First-principles data

the aqueous cleavage of the Si-Cl bond of Si(SiH3)3-Cl (a cluster model of silicon after a halogen's etch) by acid hydrolysis with H3O⁺, 3 further explicit waters, etchant at 1 mol/L, associative path / ωB97M-V/C-PCM//B3LYP-D4 (remark: this method missed its lab check; probably too high, as the hydronium must stay beside the bond) / Gibbs free energy of the reactant complex relative to the separated reactants at 25 °C: 42.9 kJ/mol / Gibbs free energy change for forming the intermediate adduct from the separated reactants at 25 °C: 74.4 kJ/mol / ΔG(separated reactants → TS2) for Si–Cl bond cleavage with transfer of hydrogen at 25 °C: 94.3 kJ/mol / ΔG of the product complex vs. separated reactants (25 °C): 80.8 kJ/mol
Si-N bond breaking by HF(aq) plus H3O⁺(aq) in SiBN modeled as a Si(NH2)3-NHBH2 cluster, reactants plus 3 explicit H2O, preformed etchant complex conc. 1 M, associative mechanism / r2SCAN-D4/SMD//B3LYP-D4 (remark: this method missed its lab check) / Gibbs free energy of the reactant complex relative to the separated reactants at 25 °C: -29.9 kJ/mol / relative Gibbs energy of TS1 (Si-O formation, 25 °C, separated reactants taken as zero): -20.7 kJ/mol / Gibbs free energy at 25 °C of adduct intermediate Int1 referenced to the infinitely separated reactants: -48.5 kJ/mol / Gibbs free energy change from the separated reactants to the second intermediate, an adduct, at 25 °C: -98.7 kJ/mol / Gibbs free energy of TS3 (2 H transfers) relative to the separated reactants at 25 °C: -84.2 kJ/mol / relative Gibbs energy of intermediate 3 (adduct, 25 °C, separated reactants = 0): -95.2 kJ/mol
aqueous Si-Ge scission with OH⁻ as the etching species (SiH3-GeH3 cluster for SiGe), 3 additional explicit water molecules, 1 M etchant, associative mechanism / ωB97M-V/SMD//B3LYP-D4 (remark: this method missed its lab check) / Gibbs free energy of the reactant complex relative to the separated reactants at 25 °C: 31.6 kJ/mol / relative Gibbs energy of TS1 (Si-O formation, 25 °C, separated reactants taken as zero): 52.7 kJ/mol / Gibbs free energy at 25 °C of adduct intermediate Int1 referenced to the infinitely separated reactants: 19.7 kJ/mol / ΔG of the second intermediate vs. separated reactants (bond broken, new group bound to the center, 25 °C): 4.2 kJ/mol / Gibbs free energy of TS3 (H transfer) relative to the separated reactants at 25 °C: 13.4 kJ/mol / ΔG of the product complex vs. separated reactants (25 °C): -67.7 kJ/mol
aqueous cleavage of the Si-P bond of SiH2(OH)-PH2 (a cluster model of phosphorus-doped silicon) by water, associative pathway in pure water, 3 extra explicit H2O / LC-ωPBE-D3(BJ)/SMD//B3LYP-D4 (remark: this method missed its lab check) / Gibbs free energy of the reactant complex relative to the separated reactants at 25 °C: 17.2 kJ/mol / ΔG(separated reactants → TS1) for Si-O formation with 3 H transfers at 25 °C: 90.0 kJ/mol / Gibbs free energy change for forming the intermediate adduct from the separated reactants at 25 °C: 79.3 kJ/mol / Gibbs free energy ΔG at 25 °C of the second transition state, involving cleavage of the Si–P bond and 3 hydrogen transfers, referenced to infinitely separated reactants: 96.6 kJ/mol / ΔG of the product complex vs. separated reactants (25 °C): -58.6 kJ/mol
Ge-H oxidation of Ge(GeH3)2F-H (Ge cluster model) by H2O2(aq), extra explicit H2O: 3, etchant: 1 mol/L, reaction type: multistep oxidation / ωB97M-V/SMD//B3LYP-D4 (remark: this method missed its lab check) / Gibbs free energy of the reactant complex relative to the separated reactants at 25 °C: 25.9 kJ/mol / Gibbs free energy change for forming the intermediate adduct from the separated reactants at 25 °C: 70.5 kJ/mol / ΔG of the product complex vs. separated reactants (25 °C): -359.7 kJ/mol
Si-N cleavage reaction in the SiN_x wet etch by aqueous HF (model cluster Si(NHSiH3)2(NH2)-NHSiH3), 3 additional explicit water molecules, 1 M etchant, associative mechanism / LC-ωPBE-D3(BJ)/SMD//B3LYP-D4 (remark: this method missed its lab check) / Gibbs free energy of the reactant complex relative to the separated reactants at 25 °C: -4.6 kJ/mol / relative Gibbs energy of TS1 (Si-F formation, 25 °C, separated reactants taken as zero): 21.0 kJ/mol / Gibbs free energy at 25 °C of adduct intermediate Int1 referenced to the infinitely separated reactants: -39.4 kJ/mol / ΔG(TS2, 2 H transfers) vs. separated reactants at 25 °C: 25.3 kJ/mol / Gibbs free energy change from the separated reactants to the second intermediate, an adduct, at 25 °C: -7.7 kJ/mol / free energy of the third transition state (Si-N bond breaking) with respect to the isolated reactants at 25 °C: 3.1 kJ/mol
aqueous-phase scission of the germanium–oxygen bond in Ge(OH)3-OGeH3 (a molecular model for GeO2) by HF, 3 additional explicit water molecules, 1 M etchant, associative mechanism / LC-ωPBE-D3(BJ)/SMD//B3LYP-D4 (remark: this method missed its lab check) / Gibbs free energy of the reactant complex relative to the separated reactants at 25 °C: 17.2 kJ/mol / ΔG(separated reactants → TS1) for Ge-F formation with 2 H transfers at 25 °C: 46.7 kJ/mol / Gibbs free energy at 25 °C of adduct intermediate Int1 referenced to the infinitely separated reactants: 23.6 kJ/mol / Gibbs free energy change from the separated reactants to the second intermediate, an adduct, at 25 °C: 13.5 kJ/mol / free energy of the third transition state (Ge-O bond breaking) with respect to the isolated reactants at 25 °C: 29.8 kJ/mol / ΔG of the product complex vs. separated reactants (25 °C): 21.7 kJ/mol
the aqueous cleavage of the Si-C bond of Si(OH)3-CH2SiH3 (a cluster model of SiC or SiCO) by water, 2 further explicit waters, in pure water, direct path with no adduct / r2SCAN-D4/SMD//B3LYP-D4 (remark: this method missed its lab check) / Gibbs free energy of the reactant complex relative to the separated reactants at 25 °C: 6.6 kJ/mol / Gibbs energy of the transition state relative to the separated reactants (Si-O forms, Si-C breaks and H transfer, 25 °C): 172.3 kJ/mol / ΔG of the product complex vs. separated reactants (25 °C): -76.8 kJ/mol